Calculated properties

Task: estimate the transition-state theory on r2SCAN+rVV10 result for the reaction Ru(EtCp)(NC4H4) → C11H12NRu* + H* (by C-H scission, on the surface's metal atoms; Ru(EtCp)(NC4H4) = (ethylcyclopentadienyl)(pyrrolyl)ruthenium) at a full inhibitor layer of acetic acid (bound by AcOH → C2H3O2* + ½ H2; 5.6 per nm²), less one molecule per cell, on pristine TiN(100) (1.78 nm² cell, gas at 10 Pa) (remark: not checked against measurements; from a constrained structure, not a true saddle; with estimated vibrations).
Answer: log10 γ (γ = reaction probability per collision) at 250 °C -7.9

Q: What does transition-state theory on r2SCAN+rVV10 give for the reaction MoF6 → MoF4* + F* + F* at a full inhibitor layer of bis(dimethylamino)dimethylsilane (bound by SiMe2(NMe2)2 → SiC6H17N2* + ½ H2; 2.0 per nm²), less one molecule per cell, on clean Mo(110) surface (1.54 nm² cell, gas at 10 Pa) (remark: not checked against measurements; an upper limit; with estimated vibrations)?
A: The log10 γ (γ = reaction probability per collision) at 400 °C is 0.0.